- Pd2Co3Pt2Ni [I-4m2], (100) in-plane biaxial strain of -1.5%: PET-OMat-S (machine-learned potential) strain-induced change in total energy 4.492 meV per atom, mean in-plane normal stress in the tension-positive convention -3.732 GPa
- MgSc3N [Cmmm]: r2SCAN formation energy per atom -0.92 eV/atom
- FeBi2O6 [Pnnm], under 10 GPa: HSE06 calculated bandgap 0.00 eV
- Pd4In3Sn3 [P2/c]: PET-OMat-S (machine-learned potential) average volume per atom 21.3 A^3/atom
- TaMoN2 [P-6m2]: optB88-vdW formation energy per atom -0.96 eV/atom
- YFe4Cu3O12 [Im-3], parallel spin alignment: HSE06 net magnetic moment μ 0.20 Bohr magnetons per atom
- BaCaBiBr [R-3m]: PBEsol Debye temperature from elastic constants 157.8 K
- Ca2Fe2Pb2C [C2/m]: LDA (remark: doubtful: it includes the strain energy of another functional's geometry) formation energy per atom -0.16 eV/atom
- D022 TaPd3 [I4/mmm]: MS-PBEl density of states within about 0.2 eV of the Fermi energy 0.342 states/eV per atom, average Fermi velocity 5.442 10⁵ m/s
- Mn3VRh4 [Im-3m]: PBEsol+DMFT calculated bandgap 0.00 eV
- Bi2Ge2O7 [Fd-3m], +1.2% uniaxial strain along [001]: PET-OMAD-S+D3(BJ) (machine-learned potential) strain-induced change in total energy 1.126 meV per atom, σ_uniaxial (tensile > 0) 2.554 GPa
- KrF2 [P4_2/mnm], under 4 GPa: optPBE-vdW (remark: doubtful: it includes the strain energy of another functional's geometry) H − H(I4/mmm) 36.73 meV per atom
- Fe3Sn2 [R-3m], under 6 GPa: PBEsol length of lattice vector a 5.180 angstrom, lattice parameter c 19.01 angstrom, density 9.134 g/cm³, mean nearest-neighbour (NN) spacing 2.528 angstrom, shortest Fe–X distance (X in the first shell) 2.467 angstrom, maximum first-shell bond length around iron 2.730 angstrom; vs measured: Fe3Sn2 (rhombohedral, R-3m) at ambient pressure: a = 5.344, c = 19.845 Å
- C5H5ClIP [P2_1/m]: HSE06+D3(BJ) calculated minimum vertical band gap 3.856 eV
- Ca2TiO4 [P4122]: PBEsol m_e* 1.31 mₑ
- In3Ga4N4As3 [R3m]: SevenNet-l3i5 (machine-learned potential) lowest q = 0 optical phonon frequency ν_opt (minus sign if imaginary) 28.27 cm-1